Calculations on the (100) Sr$_2$TiO$_3$F$_2$ surface (P4/nmm, No. 129) (t$_{film}$ = 5.6 Å) with HSE12s yield an electron affinity of 1.82 eV.
Calculations on a sheet of Sn$_3$PtS$_8$ (R$\bar{3}$m, No. 166) (2L) with LAK yield an electron affinity of 5.06 eV.
Calculations on a sheet of CaSb$_2$F$_{12}$ (P$\bar{1}$, No. 2) (1L) with DFT (LDA) yield an electron affinity of 6.28 eV.
Calculations on a (11-20) film of MgCN$_2$ (film thickness ~8 Å) with DFT-HSE06 yield an electron affinity of 1.51 eV.
With rev-vdW-DF2, we obtain for a sheet of W$_3$MoS$_7$Se (Pm, No. 6) (1L) (remark: doubtful) an electron affinity of 4.03 eV.
With vdW-DF3-opt2, we obtain for the (100) PbCd$_4$Te$_5$ surface (Imm2, No. 44) (t$_{film}$ = 6.9 Å) an electron affinity of 4.02 eV.
With DFT (LDA), we obtain for a sheet of WReS4 an electron affinity of 5.87 eV.
Calculations on the (100) FrLiZnPo$_2$ surface (I$\bar{4}$m2, No. 119) (t$_{film}$ = 4.6 Å) with DFT-HSE06 yield an electron affinity of 2.94 eV.